Computed values

According to r2SCAN, magnesium-doped GaN with a dopant concentration of 10^16.5 cm⁻³, annealed at 1000 °C after growth at 1000 °C, an anion share of 1 and a hydrogen partial pressure of 10^−1 bar (remark: hydrogen from H2 or its compound with the anion, whichever gives it the lower chemical potential) has a Fermi energy at 300 K of 0.230 eV.